Computed values

The (110) surface of Heusler LiAg2Sn (Fm-3m) (9.3 Å film) was studied in PBEsol, where its electronic DOS in a window of about ±0.2 eV centered on the Fermi energy equals 0.284 states/eV per atom. Within PBEsol, the (0001) face of metallic silver (R$\bar{3}$m, #166) (21.8 Å thick layer) is found to have an electronic DOS in a window of about ±0.2 eV centered on the Fermi energy of 0.307 states/eV per atom.